compound  case  method  remark  isotropic ⁶⁹Ga hyperfine coupling a [MHz]  axial ⁶⁹Ga hyperfine coupling b (A∥ = a + 2b) [MHz]
wurtzite gallium mononitride  Fe substituting for Ga paired with S substituting for N, charge +1, spin 5/2, about C3v symmetry, nucleus: Ga with 4 N at 1.94 to 1.98 Å, 4.77 Å from the atom with the most spin  DD-PBE0 on HSE06 geometries  the isotropic part lacks core polarization  3.10  0.66